Calculated properties

Compound	Symmetry	System	Theory	Calculated minimum direct band gap [eV]
RbCdClBr2	P21/m	+1.5% biaxial strain in the (001) plane	DFT-HSE06	4.291
In6N5As	P31m, trigonal	-	DFT-HSE06	0.431